DFT results

Formula & Symmetry & Case & Theory & Result \\
\hline
Se₂S & No. 4 & at a pressure of 8 GPa & r2SCAN+D3(BJ) & a-axis lattice constant 3.515 angstrom; b lattice parameter 7.623 angstrom; cell parameter along the c axis 4.533 angstrom; mass density 5.194 g/cm3; average nearest-neighbor distance 2.307 angstrom; shortest Se nearest-neighbour distance 2.214 angstrom \\
intermetallic PdSn₃ & No. 59 & -0.5% (001) biaxial strain & r2SCAN meta-GGA & a-axis lattice constant 3.507 angstrom; b lattice parameter 5.982 angstrom; cell parameter along the c axis 8.880 angstrom; mass density 8.246 g/cm3; average nearest-neighbor distance 2.781 angstrom; shortest Pd nearest-neighbour distance 2.761 angstrom \\
hafnium copper silicide (HfCuSi) & No. 62 & - & r2SCAN meta-GGA & a-axis lattice constant 6.414 angstrom; b lattice parameter 3.874 angstrom; cell parameter along the c axis 7.218 angstrom; mass density 10.01 g/cm3; average nearest-neighbor distance 2.477 angstrom \\
intermetallic NpAlGa & No. 191 & P6/mmm-ordered, unlike-pair fraction 20% & DFT (PBEsol) & a-axis lattice constant 4.739 angstrom; cell parameter along the c axis 11.10 angstrom; mass density 10.28 g/cm3; average nearest-neighbor distance 2.729 angstrom \\